DFT results

## LiNa2CuO2 (I4/mmm)
DFT (LDA) results
calculated band gap: 1.68 eV

## Al$_5$N$_2$P$_3$ (Imm2)
DFT-HSE06 results
CBM effective mass: 0.40 m_0